According to r2SCAN, Ga₂SeSTe in Cc has a threshold energy for strong absorption (10 per micrometer) of 2.886 eV, a 589 nm reflectivity of 23.56 %, a 589 nm refractive index of 2.887, an imaginary part of the refractive index at 589 nm of 0.000, a 193 nm refractive index of 1.992 and an imaginary part of the refractive index at 193 nm of 1.982.

According to r2SCAN, BeZn2Hg2Te5 in Pm has a threshold energy for strong absorption (10 per micrometer) of 2.061 eV, a 589 nm reflectivity of 33.64 %, a 589 nm refractive index of 3.681, a 193 nm refractive index of 1.593 and an imaginary part of the refractive index at 193 nm of 2.350.

At the TASK level, Li₈ZnCdN₄ in P2/m shows a threshold energy for strong absorption (10 per micrometer) of 2.922 eV, a 589 nm reflectivity of 17.80 %, a 589 nm refractive index of 2.460, an imaginary part of the refractive index at 589 nm of 0.001, a 193 nm refractive index of 1.827 and an imaginary part of the refractive index at 193 nm of 1.121.

According to TASK, CsRb₂Na₁₅As₆ in P31m has a threshold energy for strong absorption (10 per micrometer) of 2.793 eV, a 589 nm reflectivity of 17.55 %, a 589 nm refractive index of 2.429, an imaginary part of the refractive index at 589 nm of 0.163, a 193 nm refractive index of 1.579 and an imaginary part of the refractive index at 193 nm of 1.385.

According to SG4, CuAgZnZrSe₄ in C2 has a threshold energy for strong absorption (10 per micrometer) of 1.818 eV, a 589 nm reflectivity of 40.65 %, a 589 nm refractive index of 4.107, an imaginary part of the refractive index at 589 nm of 1.264, a 193 nm refractive index of 1.929 and an imaginary part of the refractive index at 193 nm of 1.490.

According to BEEF-vdW, Ag2Al2SSe3 in C2 has a threshold energy for strong absorption (10 per micrometer) of 3.116 eV, a 589 nm reflectivity of 23.17 %, a 589 nm refractive index of 2.848, an imaginary part of the refractive index at 589 nm of 0.144, a 193 nm refractive index of 2.348 and an imaginary part of the refractive index at 193 nm of 1.907.

According to HSE06, Mg4ZnSTe3Se in P1 has a threshold energy for strong absorption (10 per micrometer) of 4.106 eV, a 589 nm reflectivity of 16.38 %, a 589 nm refractive index of 2.360, an imaginary part of the refractive index at 589 nm of 0.000, a 193 nm refractive index of 2.175 and an imaginary part of the refractive index at 193 nm of 1.906.

According to LAK, Pb₂MgCdSn₂Se₆ in C2 has a threshold energy for strong absorption (10 per micrometer) of 1.658 eV, a 589 nm reflectivity of 42.37 %, a 589 nm refractive index of 4.432, an imaginary part of the refractive index at 589 nm of 1.121, a 193 nm refractive index of 1.327 and an imaginary part of the refractive index at 193 nm of 1.598.

According to LC-ωPBE, Mg₈N₄H₃F in R3̄m has a threshold energy for strong absorption (10 per micrometer) of 8.690 eV, a 589 nm reflectivity of 6.995 %, a 589 nm refractive index of 1.719, an imaginary part of the refractive index at 589 nm of 0.000, a 193 nm refractive index of 1.903 and an imaginary part of the refractive index at 193 nm of 0.000.

At the SCAN level, MgSn₂O₃ in C2/m shows a threshold energy for strong absorption (10 per micrometer) of 2.618 eV, a 589 nm reflectivity of 20.20 %, a 589 nm refractive index of 2.632, an imaginary part of the refractive index at 589 nm of 0.001, a 193 nm refractive index of 1.637 and an imaginary part of the refractive index at 193 nm of 1.241.

According to TPSS, Os₂SiGe in P2₁ has a threshold energy for strong absorption (10 per micrometer) of 0.924 eV, a 589 nm reflectivity of 49.23 %, a 589 nm refractive index of 4.808, an imaginary part of the refractive index at 589 nm of 2.037, a 193 nm refractive index of 3.123 and an imaginary part of the refractive index at 193 nm of 2.965.

At the HSE06 level, alpha-BeO shows a threshold energy for strong absorption (10 per micrometer) of 9.719 eV, a 589 nm reflectivity of 6.020 %, a 589 nm refractive index of 1.650, an imaginary part of the refractive index at 589 nm of 0.000, a 193 nm refractive index of 1.748 and an imaginary part of the refractive index at 193 nm of 0.000. As measured, BeO (P63mc) has a refractive index of 1.719 (hexagonal, 293 K).

At the r2SCAN level, CsTl₃K₄S₄ in Pm shows a threshold energy for strong absorption (10 per micrometer) of 2.724 eV, a 589 nm reflectivity of 21.16 %, a 589 nm refractive index of 2.702, an imaginary part of the refractive index at 589 nm of 0.056, a 193 nm refractive index of 1.196 and an imaginary part of the refractive index at 193 nm of 0.940.

According to HSE06, ZrO2 in Pnma has a threshold energy for strong absorption (10 per micrometer) of 6.412 eV, a 589 nm reflectivity of 10.18 %, a 589 nm refractive index of 1.937, an imaginary part of the refractive index at 589 nm of 0.000, a 193 nm refractive index of 2.782 and an imaginary part of the refractive index at 193 nm of 0.151. Experiment gives ZrO2 (phase not stated) a refractive index of 2.05 (at 525 nm, approximate, for 500-550 nm).

At the HSE06 level, IrRh₃P₈ in P1 shows a threshold energy for strong absorption (10 per micrometer) of 2.014 eV, a 589 nm reflectivity of 40.80 %, a 589 nm refractive index of 4.460, an imaginary part of the refractive index at 589 nm of 0.568, a 193 nm refractive index of 2.120 and an imaginary part of the refractive index at 193 nm of 2.495.

According to r2SCAN, SrCaGe₄O₁₀ in P1 (remark: doubtful) has a threshold energy for strong absorption (10 per micrometer) of 4.888 eV, a 589 nm reflectivity of 9.874 %, a 589 nm refractive index of 1.916, an imaginary part of the refractive index at 589 nm of 0.000, a 193 nm refractive index of 2.151 and an imaginary part of the refractive index at 193 nm of 0.380.

At the HSE06 level, InGaO₃ in P6₁ shows a threshold energy for strong absorption (10 per micrometer) of 4.575 eV, a 589 nm reflectivity of 7.589 %, a 589 nm refractive index of 1.760, an imaginary part of the refractive index at 589 nm of 0.000, a 193 nm refractive index of 1.837 and an imaginary part of the refractive index at 193 nm of 0.485.

At the r2SCAN+rVV10 level, CsH2I in Pmmn shows a threshold energy for strong absorption (10 per micrometer) of 5.138 eV, a 589 nm reflectivity of 7.787 %, a 589 nm refractive index of 1.774, an imaginary part of the refractive index at 589 nm of 0.000, a 193 nm refractive index of 1.858 and an imaginary part of the refractive index at 193 nm of 0.847.

At the r2SCAN level, Sb₂OS₂ in Cmc2₁ shows a threshold energy for strong absorption (10 per micrometer) of 1.977 eV, a 589 nm reflectivity of 39.76 %, a 589 nm refractive index of 4.246, an imaginary part of the refractive index at 589 nm of 0.820, a 193 nm refractive index of 1.305 and an imaginary part of the refractive index at 193 nm of 1.891. Experimentally, Sb2OS2 (kermesite, P-1) has a refractive index of 2.75 (at 589 nm, anisotropic crystal).

At the HSE06 level, Si₃GeO₈ in P4̄ shows a threshold energy for strong absorption (10 per micrometer) of 8.583 eV, a 589 nm reflectivity of 3.334 %, a 589 nm refractive index of 1.447, an imaginary part of the refractive index at 589 nm of 0.000, a 193 nm refractive index of 1.547 and an imaginary part of the refractive index at 193 nm of 0.000.

According to PBEsol, Cu₂ZnGa₂Se₃S₂ in Cm has a threshold energy for strong absorption (10 per micrometer) of 1.731 eV, a 589 nm reflectivity of 31.63 %, a 589 nm refractive index of 3.382, an imaginary part of the refractive index at 589 nm of 0.765, a 193 nm refractive index of 2.066 and an imaginary part of the refractive index at 193 nm of 2.247.

According to r2SCAN, CuAg₃Hg₂Si₂Se₄Te₄ in C2 has a threshold energy for strong absorption (10 per micrometer) of 1.634 eV, a 589 nm reflectivity of 33.63 %, a 589 nm refractive index of 3.314, an imaginary part of the refractive index at 589 nm of 1.166, a 193 nm refractive index of 1.806 and an imaginary part of the refractive index at 193 nm of 1.806.

According to mTASK, ZrS in I4₁md has a threshold energy for strong absorption (10 per micrometer) of 0.967 eV, a 589 nm reflectivity of 49.09 %, a 589 nm refractive index of 3.288, an imaginary part of the refractive index at 589 nm of 2.728, a 193 nm refractive index of 2.358 and an imaginary part of the refractive index at 193 nm of 1.773.

At the PBEsol level, BaIn₂O₄ in P2₁/m shows a threshold energy for strong absorption (10 per micrometer) of 3.396 eV, a 589 nm reflectivity of 14.35 %, a 589 nm refractive index of 2.219, an imaginary part of the refractive index at 589 nm of 0.000, a 193 nm refractive index of 2.371 and an imaginary part of the refractive index at 193 nm of 0.826.